Calculated properties

Compound  Functional  Remark  Energy difference between substitutional Al and the most stable state of Al there [eV]  Energy of the Al–vacancy complex on Ir sites above the most stable Al configuration there [eV]  ΔE of the Al interstitial or interstitialcy vs. the most stable Al configuration there [eV]
grain boundary diffusion of Al along the Σ5 (210)[001] symmetric tilt grain boundary in fcc Ir  r²SCAN  this method missed its lab check  0.00  1.31  1.04